Computed values

1. rutile TiO₂ supercell (8 formula units) containing 1 oxygen vacancy and 1 Mg substituting for Ti, (110) epilayer commensurately strained on SnO₂, most stable atomic arrangement identified, sp. gr. P1: GGA-PBEsol (remark: not checked against measurements; for one orientation of the dopants; the film keeps a shear from its dopants' order) strain imposed on the film's plane through the basal lattice constant (positive if tensile) 3.46 %, strain imposed on the film's plane through lattice constant c (positive if tensile) 8.01 %
2. rutile TiO₂ supercell (8 formula units) containing 1 oxygen vacancy and 2 Sc substituting for Ti, (101) epilayer commensurately strained on RuO₂, most stable atomic arrangement identified, sp. gr. P1: r²SCAN+rVV10 (remark: not checked against measurements; the film keeps a shear from its dopants' order) strain imposed on the film's plane through the basal lattice constant (positive if tensile) -3.69 %, strain imposed on the film's plane through lattice constant c (positive if tensile) 1.68 %